Computed values

Pr2OBr2 (P-4m2, No. 115) was studied in rev-vdW-DF2, where its calculated density equals 6.35 g/cc and its E_compound − E_competing phases equals -10 meV/atom.

ScAl3Te6 (P-31c, No. 163) was studied in r²SCAN+rVV10, where its calculated density equals 3.83 g/cc, its E_compound − E_competing phases equals 21 meV/atom and its cohesive energy of the solid equals 3.78 eV atom⁻¹.

Within r²SCAN, CsRaBiTeO6 (P4_2/mmc, No. 131) is found to have a calculated density of 8.18 g/cc and a cohesive energy of the solid of 4.11 eV atom⁻¹.

Within r²SCAN+rVV10, Hf2Si3Te (Cmcm, No. 63) is found to have a calculated density of 8.22 g/cc, an E_compound − E_competing phases of -4 meV/atom, a cohesive energy of the solid of 5.76 eV atom⁻¹ and a D(E_F) of 0.19 per eV per atom.